Simulation summary

With r2SCAN+rVV10, we obtain for an anatase cell of 16 TiO₂ units in which neodymium replaces 2 of the titanium atoms and 1 oxygen atom is missing (minimum-energy configuration among those examined, symmetry P1, at zero applied stress) (remark: not checked against measurements; the anatase cell is partly reconstructed; functionals give different space groups; 4f levels left out) a share of O in the conduction band edge of 0.05.